Simulation summary

Within ωB97X-D3(BJ), an intermediate of the gas-phase ligand exchange AlH(CH3)2 + Al(N(CH3)2)3 → AlH(N(CH3)2)(CH3) + Al(N(CH3)2)2(CH3) (2S+1 = 1, both reactant-side and product-side bonds present) is found to have a Al-C distance (bond that the reaction breaks) of 2.14 Å, a Al-C Mayer bond order (bond that the reaction breaks) of 0.56, a Al-N distance (bond that the reaction breaks) of 1.95 Å, a Al-N Mayer bond order (bond that the reaction breaks) of 0.65, a Al-N distance (bond that the reaction forms) of 1.94 Å and a Al-N Mayer bond order (bond that the reaction forms) of 0.62.
Within ωB97X-D3(BJ), an intermediate of the gas-phase ligand exchange AlH(C2H5)2 + AlH3 → AlH2(C2H5) + AlH2(C2H5) (2S+1 = 1, both reactant-side and product-side bonds present) is found to have a Al-C distance (bond that the reaction forms) of 2.13 Å and a Al-C Mayer bond order (bond that the reaction forms) of 0.58.
Within ωB97X-D3(BJ), the initial complex formed between Al(CH₃)₂Cl and GeH₂ in the gas phase en route to the insertion product Al(GeH₂CH₃)(CH₃)Cl (spin multiplicity 1) is found to have a Al-C distance (bond that the reaction breaks) of 1.95 Å, a Al-C Mayer bond order (bond that the reaction breaks) of 1.09, a Al-Ge distance (bond that the reaction forms) of 2.46 Å, a Al-Ge Mayer bond order (bond that the reaction forms) of 0.69, a Ge-C distance (bond that the reaction forms) of 3.73 Å and a Ge-C Mayer bond order (bond that the reaction forms) of 0.00.
the transition state of the gas-phase ligand exchange Ir(cod)Cp + Al(CH3)3 → Ir(CH3)(cod) + Al(CH3)2Cp (singlet path; cod: 1,5-cyclooctadiene) was studied in ωB97X-D3(BJ), where its Al-C distance (forming bond) equals 3.01 Å and its Al-C Mayer bond order (forming bond) equals 0.12.
Within ωB97X-D3(BJ), the transition state of the gas-phase protolysis Al(CH3)2Cl + CH3CH2OH → Al(CH3CH2O)(CH3)Cl + CH4 (singlet path) is found to have a Al-C distance (breaking bond) of 2.11 Å, a Al-C Mayer bond order (breaking bond) of 0.68, a H-O distance (breaking bond) of 1.21 Å, a H-O Mayer bond order (breaking bond) of 0.43, a Al-O distance (forming bond) of 1.84 Å and a Al-O Mayer bond order (forming bond) of 0.69.
Within ωB97X-D3(BJ), the exit-channel complex of the gas-phase Al(CH₃)₃ + Si₂Cl₆ → Al(SiCl₃)(CH₃)₂ + SiCl₃CH₃ silylation (spin multiplicity 1) is found to have a Al-C distance (bond that the reaction breaks) of 4.01 Å, a Al-C Mayer bond order (bond that the reaction breaks) of 0.00, a Si-Si distance (bond that the reaction breaks) of 4.37 Å, a Si-Si Mayer bond order (bond that the reaction breaks) of 0.00, a Al-Si distance (bond that the reaction forms) of 2.44 Å and a Al-Si Mayer bond order (bond that the reaction forms) of 0.79.
the transition state of the gas-phase ligand exchange CoCp2 + Al(CH3)3 → Co(CH3)Cp + Al(CH3)2Cp (doublet manifold, reaction step 1 of 2) was studied in ωB97X-D3(BJ) (remark: spin-contaminated), where its Al-C distance (bond that the reaction forms) equals 2.38 Å and its Al-C Mayer bond order (bond that the reaction forms) equals 0.38.
the reactant complex of the gas-phase ligand exchange Mo(CH2CHCH2)Cp(CO)2 + Al(CH3)3 → Mo(CH3)Cp(CO)2 + Al(CH2CHCH2)(CH3)2 (spin multiplicity 1) was studied in ωB97X-D3(BJ), where its Al-C distance (bond that the reaction forms) equals 2.62 Å and its Al-C Mayer bond order (bond that the reaction forms) equals 0.27.
the reaction of Al(CH₃)₂Cl with HBr to form Al(CH₃)BrCl and CH₄ in the gas phase was studied in ωB97X-D3(BJ), where its Al-C distance (reacting bond in the first reactant) equals 1.94 Å, its Al-C Mayer bond order (reacting bond in the first reactant) equals 1.10, its Hirshfeld charge on the Al in the first reactant equals 0.58 e, its H-Br distance (reacting bond in the second reactant) equals 1.42 Å and its H-Br Mayer bond order (reacting bond in the second reactant) equals 0.99.
Within ωB97X-D3(BJ), the reactant adduct in the vapor-phase ligand-exchange step Ti(CH₃)Cl₃ + AlH(CH₃)₂ → TiHCl₃ + Al(CH₃)₃ (spin multiplicity 1) is found to have a Al-C distance (bond that the reaction forms) of 3.90 Å and a Al-C Mayer bond order (bond that the reaction forms) of 0.00.
the reactant complex of the gas-phase reaction Al(CH3CH(CH3)O)(CH3)2 + SiCl(OSiH3)3 → Al(CH3CH(CH3)O)(CH3)Cl + Si(CH3)(OSiH3)3 (singlet; second reactant: a molecular model of a chloride; surface modeled: silica) was studied in ωB97X-D3(BJ), where its Al-C distance (bond that the reaction breaks) equals 1.95 Å, its Al-C Mayer bond order (bond that the reaction breaks) equals 1.15, its Si-Cl distance (bond that the reaction breaks) equals 2.03 Å, its Si-Cl Mayer bond order (bond that the reaction breaks) equals 1.20, its Al-Cl distance (bond that the reaction forms) equals 4.41 Å and its Al-Cl Mayer bond order (bond that the reaction forms) equals 0.00.